DFT results

In₃TiO₆ [R3, No. 146], +2.4% uniaxial strain along [11-20]
functional: SevenNet-l3i5 (machine-learned potential)
volume: 12.9 Å³ per atom

ordered GaSe₀.₅S₀.₅ [P3m1, No. 156]
functional: SevenNet-l3i5+D3(BJ) (machine-learned potential)
volume: 23.0 Å³ per atom

Ni2GeSi [Pmn21]
functional: PBEsol
volume: 12.5 Å³ per atom

KRbPb2O3 [R-3m]
functional: MACE-MPA-0 (machine-learned potential)
volume: 26.0 Å³ per atom

TaW6Mo [R-3m]
functional: LAK
volume: 16.5 Å³ per atom

GdB3C3 [R3m]
functional: PBEsol
volume: 9.7 Å³ per atom

ZrHfGa₂P₄F₂ [Imm2, No. 44], at 8 GPa
functional: PET-OMAD-S+D3(BJ) (machine-learned potential)
volume: 14.8 Å³ per atom

ordered Hf₀.₅Zr₀.₅ [P6̄m2, No. 187]
functional: r2SCAN
volume: 22.9 Å³ per atom